Calculated properties

NbW3SSe7 (space group P3m1)
functional: GFN1-xTB (tight binding)
average DOS within approximately ±0.4 eV of the Fermi level: 0.297 states/eV per atom

NiS (space group P42/mmc), neutral V_S, 32-atom cell
functional: PBE
mean radial displacement of the defect's first coordination shell (positive outward): 0.004 Å
maximum displacement of a host atom from its unrelaxed position: 0.061 Å

Mg4AsCl5 (space group P31m), Br_Cl (site 2 of 2), 1 in 15
functional: PBE
remark: doubtful: it includes the strain energy of another functional's geometry
ΔE_sub: 0.54 eV

TiPdGe (space group P-62m)
functional: PBEsol
formation energy per atom: -0.76 eV atom⁻¹